Simulation summary

| crystal | space group | system | theory | remark | result |
|---|---|---|---|---|---|
| disilicon dinitride oxide (Si2N2O) | Cmc2_1 | oxygen vacancy, charge +1, spin 1/2, about Cs symmetry, nucleus: Si with 1 O at 1.62 Å and 3 N at 1.71 to 1.75 Å, 3.0 Å from the atom with the most spin, mean of 2 alike | hybrid DFT (HSE06) | this charge is never the stable one | net spin on the atom (in its Voronoi cell) 0.004 electrons; net s spin on the atom (in its PAW sphere) 0.001 electrons; net p spin on the atom (in its PAW sphere) 0.002 electrons; net d spin on the atom (in its PAW sphere) 0.001 electrons |
| Na interstitial in a-Si4O5N2 | - | total charge +1, sample mean over the set of cells | r2SCAN+rVV10 on r2SCAN geometries | not checked against measurements; a learned potential made the glass | barrier to migrate 10 Å from its lowest site 0.90 eV |
| aqueous reaction HF + H8O6Si4 (SMILES O[Si]1(O)O[SiH2]O[SiH2]O[SiH2]O1) → SiF(OH)2(OSiH2OSiH2OSiH2OH) | - | pure water as a continuum only, non-dissociated solutes at 1 mol/L | DLPNO-CCSD(T)/CBS//B3LYP-D4 plus ωB97M-V/SMD solvation | checked against only a few measurements; the continuum hydrates HF too weakly | Gibbs energy of reaction at 25 °C -1.9 kJ/mol |
| MoP | P-6m2 | free-standing 0.8 nm thick (0001) film, 5 atomic layers, both faces Mo-terminated | DFT (r2SCAN) | magnetic here, unlike the bulk, perhaps spuriously | relaxed interlayer spacing (layers 1 and 2 from the top) 1.420 Å; relaxed interlayer spacing (layers 2 and 3 from the top) 1.659 Å; relaxed interlayer spacing (layers 3 and 4 from the top) 1.659 Å |